{"formula": "CsF4", "sg": "P21/c", "xc": "r2SCAN", "valence-band hole effective mass at an angle of 5° to a [m₀]": 11, "hole effective mass along b [m₀]": 16, "m* of holes at 5° from the normal to (001) [m₀]": 35}
{"formula": "Na4BaPd3F12", "sg": "Im-3", "xc": "r2SCAN", "distance between the nearest palladium and fluorine atoms [Å]": 2.00, "distance between the nearest sodium and fluorine atoms [Å]": 2.24, "distance between the nearest barium and fluorine atoms [Å]": 2.87}
{"formula": "LiGa2NbO6", "sg": "C2/c", "xc": "r2SCAN", "E(VB) − E(VB−1) [eV]": 0.24}
{"formula": "Sr14Nb6O29", "sg": "P1", "xc": "HSE06", "calculated VBM–CBM gap [eV]": 4.81}
{"formula": "Sr2ZnBiSb", "sg": "Cmc21", "xc": "r2SCAN+rVV10", "calculated VBM–CBM gap [eV]": 0.50}
{"formula": "CsAlThTe4", "sg": "P21/m", "xc": "r2SCAN+rVV10", "Te 5s orbital occupancy per atom": 1.7, "DOS-weighted average of E − E_VBM over occupied Te 5s states [eV]": -10.67, "Te 5p orbital occupancy per atom": 4.5, "DOS-weighted average of E − E_VBM over occupied Te 5p states [eV]": -2.06}
{"formula": "ReSbO6", "sg": "P21/m", "xc": "r2SCAN", "energy above the ground-state hull [meV per atom]": 40, "cohesive energy (E_coh) [eV/atom]": 4.89, "density ρ [g/cm³]": 6.82, "SOC-corrected formation energy [eV/atom]": -1.487}
{"formula": "K3Hg2Cl7", "sg": "I4/mmm", "xc": "r2SCAN + SOC", "valence-band spin splitting Δv [meV]": 0.00, "valence-band spin-splitting constant [eV Å]": 0.00, "CB spin splitting [meV]": 0.00, "linear spin-splitting coefficient of the conduction band [eV Å]": 0.00}